formula & space group & theory & lowest optical phonon at the zone centre (negative if imaginary) [cm⁻¹] \\
\hline
Ti4MnRh3 & P4/mmm & PET-OMat-S (machine-learned potential) & 60.73 \\
Pb2SnS2Se & P-3m1 & DFT (PBEsol) & 39.18 \\